DFT results

With r²SCAN, we obtain for TlAuHfTe₃ (P2₁/m, no. 11) a mean atomic volume of 30.1 Å³/atom.